Calculated properties

the gas-phase dissociative electron attachment e⁻ + Sb(NCO)3 → Sb(NCO)2⁻ + NCO
functional: CCSD(T)//ωB97X-D3(BJ)
remark: not checked against measurements
thermochemical threshold energy at 0 K: 1.29 eV

first intermediate in the cleavage of the Ge–O bond of the GeO₂ cluster model Ge(OGeH₃)₂(OH)-OGeH₃ by HF₂⁻ in water, 3 further explicit waters, etchant at 1 mol/L, associative path; at this point: adduct
functional: B3LYP-D4/C-PCM
Ge-O distance (bond to the leaving group): 1.899 Å
Ge-F distance (new bond): 1.913 Å
angle between the new bond and the bond to the leaving group: 177 degrees

hydroxylated α-phase Al₂O₃(0001) at 15.3 bridging OH per nm², reaction O-TiCl3* + H2O → O-TiCl2(OH)* + HCl (co-reactant's ligand exchange; following O-H* + TiCl4 → O-TiCl3* + HCl; the grafted Ti is bonded to one O and two OH of the surface), 1.37 nm² supercell
functional: transition-state theory on HSE06-D3(BJ)//r2SCAN+rVV10
remark: r2SCAN+rVV10 missed its lab check on barriers; the products lie above the transition state
log10 of the rate of crossing the barrier in s⁻¹ (from the gas at 1 Torr, per free site, 100 °C): -1.0
log10 of the rate of crossing the barrier in s⁻¹ (from the gas at 1 Torr, per free site, 200 °C): -0.4
log10 of the rate of crossing the barrier in s⁻¹ (from the gas at 1 Torr, per free site, 300 °C): 0.0
log10 of the rate of crossing the barrier in s⁻¹ (from the gas at 1 Torr, per free site, 400 °C): 0.2
log10 of the rate constant of crossing the barrier in s⁻¹ (from the adsorbed state, 100 °C): 0.0
log10 of the rate constant of crossing the barrier in s⁻¹ (from the adsorbed state, 200 °C): 2.5

thermal ALD of CuAl2 on Al/Cu-terminated θ-CuAl2(101) from Cu(acac)2, then Al(CH3)3, doses: 10 Pa for 2 s then 100 Pa for 10 s, with 5 s purges, acac: acetylacetonate
functional: a mean-field microkinetic model on r2SCAN+rVV10//rev-vdW-DF2 (worse than guessing on published processes)
remark: this model missed its lab check; growth from the precursor alone may be false; the precursor already loosens a ligand as it lands; the model has no sink for the precursor's carbon, so any that stays limits growth; saturation is unsure, as dense layers rebuild the surface; growth, off the film's composition, with solid C favoured; the co-reactant alone keeps depositing its own metal; the cycles swing, perhaps falsely, and their mean is taken
net Al growth per cycle (300 °C): 1.1 atoms/nm²
net Cu growth per cycle (300 °C): 1.0 atoms/nm²

monoclinic ZrO₂, Y_Zr, spin-1/2 center with charge 0 and roughly C1 symmetry
functional: r2SCAN on HSE06 geometries
remark: a lower, rearranged state exists
net spin on all the O atoms: 1.05 electrons
net spin on all the Y atoms: -0.01 electrons
net spin on all the Zr atoms: -0.05 electrons

ruthenium silicide (RuSi) in Pm-3m, Coᵢ
functional: PBEsol on r2SCAN geometries
remark: not checked against measurements; a structure wasn't relaxed in its final electronic state
solution energy (against bulk Co): 5.49 eV

4H-SiC, Mg_Si–Mg_Si center, 4H polytype, charge 0, spin 2, on the hexagonal site of Si and the quasi-cubic site of Si, about C1 symmetry, nucleus: Si with 4 C at 1.84 to 1.88 Å, 3.89 Å from the atom with the most spin
functional: PBEsol on HSE06 geometries
remark: a state with opposed spins is lower; the ground state is unsure
net spin on the atom (in its Voronoi cell): 0.015 electrons

gas-phase dissociative ionization e⁻ + Y(NH2)(OEt)2 → Y(OEt)2⁺ + NH2 + 2 e⁻
functional: r2SCAN-D4//ωB97X-D3(BJ)
remark: not checked against measurements
thermochemical threshold energy at 0 K: 9.16 eV

the second transition state in the aqueous cleavage of the Si-C bond of SiF3-CH2Si(OH)3 (a cluster model of SiC or SiCO) by HF2⁻, 3 further explicit waters, etchant at 1 mol/L, associative path; at this point: Si-F forms and H transfer
functional: B3LYP-D4/C-PCM
Si-C distance (bond to the leaving group): 1.902 Å
magnitude of the imaginary frequency: 121 cm-1
Si-F distance (forming bond): 2.425 Å
angle between the forming bond and the bond to the leaving group: 81 degrees

amorphous In-Ga oxide (In:Ga = 1:5), Ga atom (neighbours O at 1.82, 1.86 and 2.01 Å; H at 1.52 Å; nearest metal Ga at 2.97 Å; 1.52 Å from the defect) at interstitial H (charge -1; as H on metal; nearest metals Ga at 1.5 Å, Ga at 2.2 Å, Ga at 2.6 Å, Ga at 3.2 Å and Ga at 3.3 Å)
functional: r2SCAN ΔSCF
remark: not checked against measurements; a learned potential made the glass; usually not the lowest form at this charge; without the cell's charged background, about 0.2 eV higher per unit of positive charge
core-level Ga 2p binding-energy shift (relative to its element's mean in the defect-free film): -0.56 eV

CHCCHCH(O)CCHC* → CHCCH(O)CHCCH* + C* on Rh(100)
functional: rev-vdW-DF2
remark: not checked against measurements
reaction energy (each species adsorbed separately): -0.95 eV

diamond cubic Si, Oᵢ–Se_Si center, most stable geometry for each charge state
functional: HSE06
lowest principal value of the elastic dipole (positive if it expands the crystal) (charge +1, Fermi level at the valence band top): 5.4 eV
middle principal value of the elastic dipole (positive if it expands the crystal) (charge +1, Fermi level at the valence band top): 6.9 eV
highest principal value of the elastic dipole (positive if it expands the crystal) (charge +1, Fermi level at the valence band top): 17.9 eV

a-In-Zn-O (cation ratio In:Zn = 2:1), O atom (of a hydroxyl; neighbours Zn at 2.05 Å (which has 5 O), In at 2.20 Å (6 O); H at 0.969 Å; 0.97 Å from the defect) at interstitial H (charge +1; as a hydroxyl; nearest metals Zn at 2.4 Å, In at 2.6 Å, In at 2.8 Å, In at 2.8 Å and In at 3.4 Å)
functional: HSE06 ΔSCF on r2SCAN geometries
remark: a learned potential made the glass; includes a lasting rearrangement of the glass; without the cell's charged background, about 0.2 eV higher per unit of positive charge
core-level O 1s binding-energy shift (relative to its element's mean in the defect-free film): 1.37 eV

a-Ga-Zn-O (cation ratio Ga:Zn = 1:2), O atom (bonded to 2 Ga and 1 Zn; 3.69 Å from the defect) at interstitial H (charge +1; as a hydroxyl; nearest metals Ga at 2.2 Å, Ga at 2.4 Å, Zn at 2.5 Å, Zn at 2.7 Å and Zn at 2.9 Å)
functional: r2SCAN
remark: such values missed their lab check; a learned potential made the glass
quadrupole coupling C_Q of ¹⁷O: 4.56 MHz
field-gradient asymmetry η: 0.64

reaction Me-amd* → CH3NC(CH3)NCH2* + H* on Ru(10-15) precovered with 17.7 Si per nm², 1.35 nm² cell, Me-amd: N,N'-dimethylacetamidinate
functional: optB88-vdW//rev-vdW-DF2
remark: the same calculation in rev-vdW-DF2 missed its lab check on clean surfaces' barriers; the surface itself rearranges; the layer rearranges into a lower form than its reference; the layer is metastable; a lower path, on which other bonds change too, may exist
activation barrier from the adsorbed reactant: 1.72 eV

the first transition state in the aqueous cleavage of the Zr-O bond of Zr(OSiH3)2(OH)-OSiH3 (a cluster model of a silicate of Zr) by HCl, 3 further explicit waters, etchant at 1 mol/L, its parts already together, a path on which the metal first binds the new group; at this point: Zr-Cl forms
functional: B3LYP-D4/C-PCM
Zr-O distance (bond to the leaving group): 2.010 Å
magnitude of the imaginary frequency: 192 cm-1
Zr-Cl distance (forming bond): 3.201 Å
angle between the forming bond and the bond to the leaving group: 77 degrees